{"formula": "Y6MgCu2", "sg": "Immm", "xc": "r2SCAN", "magnetization [T]": 0.031, "electron spin polarisation at ε_F [%]": -1}